First-principles data

Crystal  Case  Functional  Remark  Result
the fourth transition state in the aqueous cleavage of the Ge-O bond of Ge(OH)2F-OSiH3 (a cluster model of SiGe's oxide) by water  3 further explicit waters, in pure water, associative path; at this point: Ge-O breaks  B3LYP-D4/C-PCM  -  Ge-O distance (bond to the leaving group) 2.612 Å; magnitude of the imaginary frequency 80 cm-1
coincidence interface of Al-terminated θ-CuAl2(001) with O-terminated α-quartz SiO2(0001)  matched at 3:5 surface cells, rotated by 15°, SiO2 strained by 3.5% and -0.4%  r2SCAN meta-GGA  this method missed its lab check; an idealized interface; the partner is strained, as a thick film wouldn't be; a lower structure may exist; the partner has distorted; the bare oxygen-rich face may have a lower form  work of adhesion 5.77 J/m²; work of separation (each face keeping its interfacial atoms) 5.77 J/m²
amorphous In-Ga-Zn-O (In:Ga:Zn = 5:1:6)  metal with a share of the trapped electrons at interstitial H (charge -1; with two electrons trapped on metals)  HSE06 on r²SCAN geometries  such values missed their lab check; a learned potential made the glass; most sites may ionize in a larger cell; some sites aren't minima in HSE06; most sites include a lasting rearrangement of the glass; most sites are probably less stable than at charge +1  size of the quadrupole coupling C_Q of ⁶⁷Zn (mean over 7 sites where that is Zn) 16.4 MHz; size of the quadrupole coupling C_Q of ⁶⁷Zn (lowest of 7 sites where that is Zn) 10.4 MHz; size of the quadrupole coupling C_Q of ⁶⁷Zn (highest of 7 sites where that is Zn) 24.2 MHz; scatter (1σ) of the size of the quadrupole coupling C_Q of ⁶⁷Zn (over 7 sites where that is Zn) 5.0 MHz
MoO2Cl2 on unpassivated AlN(10-10)  coverage 1.08 per nm², intact  r²SCAN+rVV10  partly dissociated, with a bond stretched by over 18%; at best metastable, as a reacted form is lower in r2SCAN+rVV10  shortest bond from adsorbate Cl to surface Al 2.18 Å; shortest bond from adsorbate Mo to surface N 1.94 Å; shortest bond from adsorbate O to surface Al 1.84 Å; largest change in Mo-Cl bond length on adsorption 0.551 Å; largest change in Mo-O bond length on adsorption 0.102 Å
tetragonal STO  Cu_{Ti} defect, charge -1, spin 1, about C1 symmetry, nucleus: O with 2 Ti at 1.97 Å and 2 Sr at 2.67 to 2.73 Å, 5.84 Å from the atom with the most spin  r²SCAN on HSE06 geometries  some of the distortion may be the host's own; in a test radical the isotropic part was over 25% off the all-electron value  isotropic ¹⁷O hyperfine coupling a -2.69 MHz; axial ¹⁷O hyperfine coupling b (A∥ = a + 2b) -0.94 MHz
O3 on unpassivated GaAs(110)  coverage 0.74 per nm², reacted: split into O2 (on As and Ga) and O (on Ga), 1 O-O bond opened  HSE06-D3//r²SCAN+rVV10  the same calculation in r2SCAN+rVV10 missed its lab check; other products may be lower  reactive adsorption energy from the gas (negative if exothermic) -4.66 eV
gaseous N2O  10 Pa in 100 Pa of N2  unimolecular rate theory on PBE0-D3(BJ)  the same calculation in ωB97M-V missed its lab check on main-group rates; the fastest channel needs a change of spin, so may be far slower  log10 of an upper bound on the total one-step unimolecular decomposition rate in s⁻¹ (100 °C) -18.0; log10 of an upper bound on the total one-step unimolecular decomposition rate in s⁻¹ (200 °C) -12.3; log10 of an upper bound on the total one-step unimolecular decomposition rate in s⁻¹ (300 °C) -8.5; log10 of an upper bound on the total one-step unimolecular decomposition rate in s⁻¹ (400 °C) -5.9; temperature at which an upper bound on the total one-step unimolecular decomposition rate reaches 0.01 s⁻¹ 645 °C
α-gallium(III) oxide  Cr_{Ga} defect  DD-RSH-CAM  this method missed its lab check  highest stable charge 2 e; lowest stable charge 0.00 e
amorphous Si3N4 film surface with NH2 and NH site densities of 4.3 and 4.3 nm⁻², respectively  MoO2Cl2 adsorbed on a full inhibitor layer of acetic acid (bound by AcOH + NH2* → C2H3O2* + NH3; 4.3 per nm²), less one molecule per cell,, 1.16 nm² cell  r²SCAN+rVV10  one patch of a glass that a learned potential made; the slab has a lower form  shortest distance from the molecule's O to the surface's H 2.13 Å; shortest distance from the molecule's Mo to an inhibitor's O 2.31 Å; shortest distance from the molecule's Mo to the surface's N 2.26 Å; height of the precursor's Mo above the undisturbed layer's top heavy atom -0.8 Å; net Bader charge of the adsorbed molecule -0.24 e
the gas-phase reaction Hf(N(CH3)2)3Cp + SiH(NH2)3 → HfH(N(CH3)2)2Cp + Si(NH2)3(N(CH3)2)  second reactant: a molecular model of a hydride on nitride; surface modeled: silicon nitride  transition-state theory with Eckart tunneling on PW6B95-D3(BJ)//ωB97X-D3(BJ)  not checked against measurements  log10 of the rate constant in cm³ molecule⁻¹ s⁻¹ (100 °C, high-pressure limit) -20.5; log10 of the rate constant in cm³ molecule⁻¹ s⁻¹ (200 °C, high-pressure limit) -20.0; log10 of the rate constant in cm³ molecule⁻¹ s⁻¹ (300 °C, high-pressure limit) -19.6; log10 of the rate constant in cm³ molecule⁻¹ s⁻¹ (400 °C, high-pressure limit) -19.3
amorphous In-Ga-Zn-O (In:Ga:Zn = 10:1:1)  O atom (bonded to 3 In; to 4 In without the defect; 3.34 Å from the defect) at interstitial H (charge -1; as H on metal; nearest metals In at 1.8 Å, In at 1.8 Å, In at 3.2 Å, In at 3.3 Å and In at 3.5 Å)  HSE06 on r²SCAN geometries  such values missed their lab check; a learned potential made the glass; usually not the lowest form at this charge; includes a lasting rearrangement of the glass  quadrupole coupling C_Q of ¹⁷O 3.70 MHz
step in which adsorbed CCH2CH2C and adsorbed O react to give adsorbed CCH2CHC and adsorbed OH on Ir(211)  -  harmonic transition-state theory on r²SCAN+rVV10//rev-vdW-DF2  the same calculation in rev-vdW-DF2 missed its lab check on barriers  log10 of the forward rate constant in s⁻¹ (200 °C, per site at unit coverages) -0.2; log10 of the forward rate constant in s⁻¹ (300 °C, per site at unit coverages) 2.2; log10 of the forward rate constant in s⁻¹ (400 °C, per site at unit coverages) 3.8; log10 of the backward rate constant in s⁻¹ (300 °C, per site at unit coverages) 3.0
(Sc, Ta)-codoped t-Hf0.5Zr0.5O2 (P42/nmc) with dopants on 6.25% and 6.25% of cation sites, respectively  stress-free, one quasi-random Hf14Zr14Sc2Ta2O64 cell  HSE06 hybrid DFT  not checked against measurements  mean optical permittivity 4.61
C interstitial at the coincidence-lattice interface between tetragonal WSi2(110) and Si-terminated 3C-SiC(111)  one solute atom per 0.71 nm², matched at 4:9 surface cells, rotated by 0.2°, SiC strained by -1.7% and -2.5%  GGA-PBEsol  the same calculation in r2SCAN missed its lab check; an idealized interface, with no sites tried inside the SiC  Rice-Wang change in the work of separation per solute atom (negative if embrittling) (solute on the WSi2 fracture surface) -0.21 eV
amorphous gallium zinc oxide with an atomic Ga:Zn ratio of 5:1  Ga atom (neighbours O at 1.90, 1.91 and 1.94 Å; H at 1.88 Å; nearest metal Zn at 2.77 Å; 1.88 Å from the defect) with the most spin in its sphere at an O vacancy holding one H (charge 0; as H on metal; the missing O was bonded to 3 Ga; nearest metals Ga at 1.8 Å, Ga at 1.9 Å, Ga at 2.8 Å, Ga at 2.9 Å and Zn at 3.4 Å)  HSE06 on r²SCAN geometries  not checked against measurements; a learned potential made the glass; the structure isn't a minimum in HSE06; this method's Ga and In couplings were 30 to 70% too small in two measured radicals; the isotropic part lacks core polarization; this form is never the stable one in HSE06  isotropic ⁶⁹Ga hyperfine coupling 1965 MHz; principal ⁶⁹Ga hyperfine value (smallest in size) 1906 MHz; principal ⁶⁹Ga hyperfine value (middle in size) 1911 MHz; principal ⁶⁹Ga hyperfine value (largest in size) 2076 MHz
isolated P adatom on clean Ta-terminated θ-TaN(0001)  -  rev-vdW-DF2  the same calculation in r2SCAN+rVV10 missed its lab check on barriers  hopping diffusion barrier in the easiest direction 0.739 eV
hydroxylated monoclinic HfO2(-111), with 2.3 terminal OH and 2.3 bridging OH per nm²  Hf atom (in C6H16HfN2; bonded to 2 N, and to 3 O of the surface) of the adsorbed product of the step O-H* + O-Hf(NEtMe)3* → (O)2Hf(NEtMe)2* + HNEtMe (earlier: Hf(NEtMe)4 binds at O-H and loses NEtMe as HNEtMe), coverage 0.76 per nm²  PBEsol ΔSCF on r²SCAN+rVV10 geometries  its lab check passed, but had no case like this; the product may have lower forms; less sure for a transition metal in a compound  core-level Hf 4f7/2 binding-energy shift (relative to the substrate's own line) -0.71 eV
amorphous SiO2 with 4.1 OH per nm²  band of the bend of OH bonded to Si (mixed with the Si-O stretch of OH bonded to Si; the higher in wavenumber of 2 such; 2 modes per cell) at the reacting site before the step O-H* + O-MoCl4* → (O)2MoCl3* + HCl (earlier: MoCl5 binds at O-H and loses Cl as HCl), 1.5 nm² cell  GGA-PBEsol  such values missed their lab check in r2SCAN+rVV10; one small patch, and a learned potential made the glass  harmonic wavenumber (intensity-weighted mean) 873 cm-1
short-circuited TiN(111)/Al0.67Sc0.33N(0001)/TiN(111) capacitor with a wurtzite film and Ti-terminated electrodes  8 cation planes thick, ordered alloy with zigzag chains of the rarer cation, rock-salt TiN strained to fit the film, abrupt single-domain model  RPBE on r²SCAN+rVV10 geometries  not checked against measurements; the electrode is strained by up to 5.6%  out-of-plane electric field in the film (negative if it opposes the polarization) 5.6 MV/cm
CH3(ads) → CH2(ads) + H(ads) on Si-terminated TaSi2(10-12)  -  harmonic transition-state theory on rev-vdW-DF2  this method missed its lab check on barriers  log10 of the forward rate constant in s⁻¹ (200 °C) 6.1; log10 of the forward rate constant in s⁻¹ (300 °C) 7.3; log10 of the forward rate constant in s⁻¹ (400 °C) 8.1
gas-phase reaction GeMe3(iBu) → GeHMe3 + Me2C=CH2  -  transition-state theory on r²SCAN-D4//PBE0-D3(BJ)  not checked against measurements  log10 of the high-pressure rate constant in s⁻¹ (200 °C) -24.2; log10 of the high-pressure rate constant in s⁻¹ (300 °C) -17.6; log10 of the high-pressure rate constant in s⁻¹ (400 °C) -13.0
non-crystalline InGaZnO4 formed by cooling at 270 kelvin per picosecond  O atom (bonded to 3 Ga and 1 Zn; to 3 Ga without the defect; 3.77 Å from the defect) at an O vacancy (charge +2; the missing O was bonded to 1 In, 2 Ga and 1 Zn; nearest metals Ga at 2.1 Å, In at 2.2 Å, Ga at 2.3 Å, Zn at 2.4 Å and Ga at 3.6 Å)  HSE06 on r²SCAN geometries  such values missed their lab check; a learned potential made the glass  quadrupole coupling C_Q of ¹⁷O -4.36 MHz
boron–bismuth neutral-atom pair in isolation  lowest electronic state found, spin-unrestricted  scalar-relativistic r²SCAN  -  net number of unpaired spins (1.2 Å apart) 0.00; net number of unpaired spins (1.3 Å apart) 0.00; net number of unpaired spins (1.4 Å apart) 0.00; net number of unpaired spins (1.5 Å apart) 0.00; net number of unpaired spins (1.6 Å apart) 0.00; net number of unpaired spins (1.8 Å apart) 2
gas-phase reaction VCl4 + NH3 → VCl3(NH2) + HCl  -  CCSD(T)//PBE0-D3(BJ)  not checked against measurements; the barrier from the reactants' complex may be much higher  activation enthalpy at 298 K (one step, from separated reactants) 70.4 kJ/mol